{"formula": "Re3Ge (rhenium germanide)", "sg": "Pm-3n, #223", "xc": "MACE-MPA-0 (machine-learned potential)", "ΔHf [eV per atom]": 0.44}
{"formula": "Y2Hg2In", "sg": "P4/mbm", "case": "-4.5% biaxial strain in the (100) plane", "xc": "PET-MAD-S 1.6 (machine-learned potential)", "atomic volume [A^3/atom]": 25.0}